Calculated properties

Task: estimate the collision-limit rate theory on r2SCAN-D4//ωB97X-D3(BJ) result for the homogeneous gas-phase protolytic reaction between Ga(NH2)F2 and NH3 producing Ga(NH2)2F and HF (remark: the same calculation in ωB97M-V missed its lab check on rates; no saddle was found, and the real rate may be far lower; the pair may be trapped as a complex).
Answer: base-10 logarithm of an upper limit to the limiting high-pressure rate constant k∞ in cm³ molecule⁻¹ s⁻¹ at 100 °C -15.5, base-10 logarithm of an upper limit to the limiting high-pressure rate constant k∞ in cm³ molecule⁻¹ s⁻¹ at 200 °C -14.0, base-10 logarithm of an upper limit to the limiting high-pressure rate constant k∞ in cm³ molecule⁻¹ s⁻¹ at 300 °C -13.1 and base-10 logarithm of an upper limit to the limiting high-pressure rate constant k∞ in cm³ molecule⁻¹ s⁻¹ at 400 °C -12.3

Task: estimate the collision-limit rate theory on CCSD(T)//ωB97X-D3(BJ) result for the bimolecular gas-phase exchange NiHCl + BH3 → NiH2 + BH2Cl (remark: not checked against measurements; no saddle was found, and the real rate may be far lower; a large T1 diagnostic; a ground state's spin is unsure; the pair may be trapped as a complex).
Answer: base-10 logarithm of an upper limit to the limiting high-pressure rate constant k∞ in cm³ molecule⁻¹ s⁻¹ at 100 °C -17.3, base-10 logarithm of an upper limit to the limiting high-pressure rate constant k∞ in cm³ molecule⁻¹ s⁻¹ at 200 °C -15.6, base-10 logarithm of an upper limit to the limiting high-pressure rate constant k∞ in cm³ molecule⁻¹ s⁻¹ at 300 °C -14.4 and base-10 logarithm of an upper limit to the limiting high-pressure rate constant k∞ in cm³ molecule⁻¹ s⁻¹ at 400 °C -13.6

Task: estimate the collision-limit rate theory on CCSD(T)//ωB97X-D3(BJ) result for the gas-phase ligand exchange CoCl2 + Al(C2H5)3 → Co(C2H5)Cl + Al(C2H5)2Cl (remark: not checked against measurements; no saddle was found, and the real rate may be far lower; one step's saddle wasn't found in DFT; the pair may be trapped as a complex).
Answer: base-10 logarithm of an upper limit to the limiting high-pressure rate constant k∞ in cm³ molecule⁻¹ s⁻¹ at 100 °C -9.5, base-10 logarithm of an upper limit to the limiting high-pressure rate constant k∞ in cm³ molecule⁻¹ s⁻¹ at 200 °C -9.5, base-10 logarithm of an upper limit to the limiting high-pressure rate constant k∞ in cm³ molecule⁻¹ s⁻¹ at 300 °C -9.5 and base-10 logarithm of an upper limit to the limiting high-pressure rate constant k∞ in cm³ molecule⁻¹ s⁻¹ at 400 °C -9.4

Q: What does collision theory for hard spheres 5 Å across give for the gas-phase abstraction Ru(C2H5)Cp(CO)2 + F → Ru(C2H4)Cp(CO)2 + HF (remark: not checked against measurements; no saddle was found, and the real rate may be far lower)?
A: The base-10 logarithm of an upper limit to the limiting high-pressure rate constant k∞ in cm³ molecule⁻¹ s⁻¹ at 100 °C is -9.3, the base-10 logarithm of an upper limit to the limiting high-pressure rate constant k∞ in cm³ molecule⁻¹ s⁻¹ at 200 °C is -9.2, the base-10 logarithm of an upper limit to the limiting high-pressure rate constant k∞ in cm³ molecule⁻¹ s⁻¹ at 300 °C is -9.2 and the base-10 logarithm of an upper limit to the limiting high-pressure rate constant k∞ in cm³ molecule⁻¹ s⁻¹ at 400 °C is -9.2.

Task: estimate the collision theory for hard spheres 5 Å across result for the homogeneous gas reaction B(CH3)3 + F → B(CH2)(CH3)2 + HF (abstraction by F) (remark: not checked against measurements; no saddle was found, and the real rate may be far lower; one step's saddle wasn't found in DFT).
Answer: base-10 logarithm of an upper limit to the limiting high-pressure rate constant k∞ in cm³ molecule⁻¹ s⁻¹ at 100 °C -9.2, base-10 logarithm of an upper limit to the limiting high-pressure rate constant k∞ in cm³ molecule⁻¹ s⁻¹ at 200 °C -9.2, base-10 logarithm of an upper limit to the limiting high-pressure rate constant k∞ in cm³ molecule⁻¹ s⁻¹ at 300 °C -9.1 and base-10 logarithm of an upper limit to the limiting high-pressure rate constant k∞ in cm³ molecule⁻¹ s⁻¹ at 400 °C -9.1

Q: What does collision-limit rate theory on PBE0-D3(BJ)//ωB97X-D3(BJ) give for the gas-phase ligand exchange HfF4 + In(CH3)3 → Hf(CH3)F3 + In(CH3)2F (remark: not checked against measurements; no saddle was found, and the real rate may be far lower)?
A: The base-10 logarithm of an upper limit to the limiting high-pressure rate constant k∞ in cm³ molecule⁻¹ s⁻¹ at 100 °C is -21.9, the base-10 logarithm of an upper limit to the limiting high-pressure rate constant k∞ in cm³ molecule⁻¹ s⁻¹ at 200 °C is -19.1, the base-10 logarithm of an upper limit to the limiting high-pressure rate constant k∞ in cm³ molecule⁻¹ s⁻¹ at 300 °C is -17.3 and the base-10 logarithm of an upper limit to the limiting high-pressure rate constant k∞ in cm³ molecule⁻¹ s⁻¹ at 400 °C is -16.0.

Task: estimate the collision-limit rate theory on ωB97M-V//ωB97X-D3(BJ) result for the gas-phase abstraction Al(CH3)2Cl + GeH3 → Al(CH3)2 + GeH3Cl (remark: no saddle was found, and the real rate may be far lower).
Answer: base-10 logarithm of an upper limit to the limiting high-pressure rate constant k∞ in cm³ molecule⁻¹ s⁻¹ at 100 °C -25.8, base-10 logarithm of an upper limit to the limiting high-pressure rate constant k∞ in cm³ molecule⁻¹ s⁻¹ at 200 °C -22.4, base-10 logarithm of an upper limit to the limiting high-pressure rate constant k∞ in cm³ molecule⁻¹ s⁻¹ at 300 °C -20.1 and base-10 logarithm of an upper limit to the limiting high-pressure rate constant k∞ in cm³ molecule⁻¹ s⁻¹ at 400 °C -18.5

Task: estimate the collision-limit rate theory on PBE0-D3(BJ)//ωB97X-D3(BJ) result for the bimolecular gas-phase exchange AlHCl2 + BH3 → AlH2Cl + BH2Cl (remark: not checked against measurements; no saddle was found, and the real rate may be far lower; the pair may be trapped as a complex).
Answer: base-10 logarithm of an upper limit to the limiting high-pressure rate constant k∞ in cm³ molecule⁻¹ s⁻¹ at 100 °C -16.4, base-10 logarithm of an upper limit to the limiting high-pressure rate constant k∞ in cm³ molecule⁻¹ s⁻¹ at 200 °C -14.7, base-10 logarithm of an upper limit to the limiting high-pressure rate constant k∞ in cm³ molecule⁻¹ s⁻¹ at 300 °C -13.7 and base-10 logarithm of an upper limit to the limiting high-pressure rate constant k∞ in cm³ molecule⁻¹ s⁻¹ at 400 °C -12.9